Simulation summary

## BaAg2AlSe4 [I222]
r²SCAN+rVV10 results
shear modulus: 19.6 GPa
Young's modulus: 51.8 GPa
Poisson ratio: 0.32
density: 5.69 g/cm³
hydrostatic bulk modulus: 46.6 GPa
universal anisotropy index: 0.40

## Ba2CoF6 [I4/mmm, No. 139]
r²SCAN+U results
shear modulus: 30.3 GPa
Young's modulus: 79.0 GPa
Poisson ratio: 0.30
density: 5.46 g/cm³
hydrostatic bulk modulus: 65.2 GPa
universal anisotropy index: 0.53